Simulation summary

Crystal	Space group	Case	Method	Remark	Result
HfSSe	-	sheet, +0.8% uniaxial strain along a shortest lattice vector	r²SCAN	doubtful	ionization energy 5.96 eV
hafnium germanate	Cmmm, orthorhombic	-	HSE06@PBE	-	calculated band gap 3.22 eV
NaCl-type lanthanum arsenide	-	-1% biaxial strain in the (110) plane	PBE+D4	doubtful	density of states within about 0.2 eV of the Fermi level 0.118 states/eV per atom
MgZnO2	R-3m	-	GGA-PBEsol	-	volume 9.5 Å³/atom